LiZnVO4 (Cmcm) by r2SCAN meta-GGA -> cell volume per atom 11 A^3/atom
Hg₂MoO₄·H₂O (C2/c, #15) by r²SCAN+rVV10 -> cell volume per atom 15 A^3/atom